DFT results

## a-InGaZnO₄ (cooling rate 3 K/ps), In atom (bonded to 6 O; to 7 O without the defect; 3.25 Å from the defect) at an O vacancy (charge +2; the missing O was bonded to 2 In and 1 Ga; nearest metals Ga at 2.3 Å, In at 2.5 Å, Zn at 2.6 Å, In at 2.9 Å and Zn at 3.2 Å)
HSE06 on r2SCAN geometries results
remark: such values missed their lab check, which had only other elements; a learned potential made the glass; includes a lasting rearrangement of the glass
¹¹⁵In quadrupolar coupling constant C_Q: -84 MHz

## amorphous oxide with a metal composition of In:Ga:Zn = 3:1:2, In atom (with a share of the trapped electrons; neighbours O at 2.13, 2.21, 2.28 and 2.43 Å; H at 2.22 Å; nearest metal In at 2.73 Å; 1.96 Å from the defect) at an O vacancy holding one H (charge -1; as H on metal; the missing O was bonded to 3 In and 1 Ga; nearest metals In at 2.0 Å, Ga at 2.1 Å, In at 2.2 Å, In at 2.2 Å and Zn at 3.3 Å)
HSE06 on r2SCAN geometries results
remark: such values missed their lab check, which had only other elements; a learned potential made the glass; it may ionize in a larger cell; metals trap two of the electrons, and in HSE06 such forms are almost never as stable as charge +1
¹¹⁵In quadrupolar coupling constant C_Q: -376 MHz
electric-field-gradient (EFG) asymmetry η: 0.39

## amorphous In-Ga oxide (In:Ga = 2:1), In atom (bonded to 6 O; 3.87 Å from the defect) at an O vacancy holding one H (charge +1; as H on metal; the missing O was bonded to 1 In and 2 Ga; nearest metals In at 1.6 Å, Ga at 1.9 Å, Ga at 3.2 Å, In at 3.2 Å and Ga at 3.3 Å)
HSE06 on r2SCAN geometries results
remark: such values missed their lab check, which had only other elements; a learned potential made the glass; includes a lasting rearrangement of the glass
¹¹⁵In quadrupolar coupling constant C_Q: 375 MHz

## amorphous oxide with a metal composition of In:Ga:Zn = 10:1:1, In atom (bonded to 5 O at 2.05 to 2.30 Å), defect-free, quenched sample 6
DFT-r2SCAN results
remark: such values missed their lab check, which had only other elements; a learned potential made the glass
¹¹⁵In quadrupolar coupling constant C_Q: 337 MHz
electric-field-gradient (EFG) asymmetry η: 0.68

## amorphous indium-zinc oxide (5:1 In:Zn), In atom (bonded to 5 O; 2.62 Å from the defect) at an O vacancy holding two H (charge +2; as one H on metal and a hydroxyl; the missing O was bonded to 3 In; nearest metals In at 1.9 Å, In at 2.2 Å, In at 2.7 Å, In at 3.1 Å and In at 3.3 Å)
LAK on r2SCAN geometries results
remark: such values missed their lab check, which had only other elements; a learned potential made the glass
¹¹⁵In quadrupolar coupling constant C_Q: 251 MHz

## amorphous oxide with a metal composition of In:Ga:Zn = 2:1:2, In atom (bonded to 5 O; 3.87 Å from the defect) at an O vacancy holding one H (charge -1; as H on metal; the missing O was bonded to 1 Ga and 3 Zn; nearest metals Zn at 1.7 Å, Ga at 2.1 Å, Zn at 2.5 Å, Zn at 2.8 Å and In at 2.8 Å)
LAK on r2SCAN geometries results
remark: such values missed their lab check, which had only other elements; a learned potential made the glass; it may ionize in a larger cell; metals trap two of the electrons, and in HSE06 such forms are almost never as stable as charge +1
¹¹⁵In quadrupolar coupling constant C_Q: -126 MHz

## amorphous indium-zinc oxide (1:3 In:Zn), In atom (bonded to 5 O; 3.67 Å from the defect) at an O vacancy holding two H (charge 0; as two H on metals; the missing O was bonded to 3 In and 1 Zn; nearest metals In at 1.7 Å, Zn at 2.3 Å, In at 2.4 Å, In at 2.7 Å and In at 3.6 Å)
DFT-r2SCAN results
remark: such values missed their lab check, which had only other elements; a learned potential made the glass
¹¹⁵In quadrupolar coupling constant C_Q: 259 MHz
electric-field-gradient (EFG) asymmetry η: 0.71

## amorphous indium-gallium oxide (1:2 In:Ga), In atom (bonded to 6 O; 3.59 Å from the defect) at an O vacancy holding one H (charge +1; as H on metal; the missing O was bonded to 1 In and 2 Ga; nearest metals Ga at 1.8 Å, Ga at 1.9 Å, In at 2.1 Å, Ga at 3.0 Å and Ga at 3.3 Å)
LAK on r2SCAN geometries results
remark: such values missed their lab check, which had only other elements; a learned potential made the glass
¹¹⁵In quadrupolar coupling constant C_Q: -219 MHz

## amorphous In-Ga-Zn oxide (In:Ga:Zn = 2:3:1), In atom (with a share of the trapped electrons; neighbours O at 2.19, 2.20, 2.26, 2.28 and 2.44 Å; nearest metal Ga at 3.07 Å; 1.91 Å from the defect) at an O vacancy (charge 0; the missing O was bonded to 2 In and 2 Ga; nearest metals Ga at 1.7 Å, In at 1.9 Å, Ga at 2.6 Å, In at 2.7 Å and Ga at 3.6 Å)
DFT-r2SCAN results
remark: such values missed their lab check, which had only other elements; a learned potential made the glass
¹¹⁵In quadrupolar coupling constant C_Q: 143 MHz
electric-field-gradient (EFG) asymmetry η: 0.37

## amorphous indium-gallium oxide (1:1 In:Ga), In atom (with a share of the trapped electrons; neighbours O at 2.12, 2.15, 2.21 and 2.33 Å; nearest metal Ga at 2.63 Å; 1.85 Å from the defect) at an O vacancy (charge 0; the missing O was bonded to 1 In and 2 Ga; nearest metals Ga at 1.4 Å, In at 1.9 Å, Ga at 2.2 Å, In at 3.6 Å and Ga at 3.7 Å)
LAK on r2SCAN geometries results
remark: such values missed their lab check, which had only other elements; a learned potential made the glass; the sign means little, as η is near 1
¹¹⁵In quadrupolar coupling constant C_Q: -306 MHz
electric-field-gradient (EFG) asymmetry η: 0.98

## In₂O₃ in the amorphous state, In atom (bonded to 5 O at 2.05 to 2.19 Å), defect-free, quenched sample 5
HSE06 on r2SCAN geometries results
remark: such values missed their lab check, which had only other elements; a learned potential made the glass
¹¹⁵In quadrupolar coupling constant C_Q: 189 MHz

## amorphous indium-zinc oxide (2:1 In:Zn), In atom (bonded to 5 O; 3.86 Å from the defect) at an O vacancy (charge 0; the missing O was bonded to 1 In and 2 Zn; nearest metals Zn at 1.7 Å, In at 1.8 Å, Zn at 2.4 Å, In at 3.5 Å and In at 3.5 Å)
LAK on r2SCAN geometries results
remark: such values missed their lab check, which had only other elements; a learned potential made the glass; includes a lasting rearrangement of the glass
¹¹⁵In quadrupolar coupling constant C_Q: 302 MHz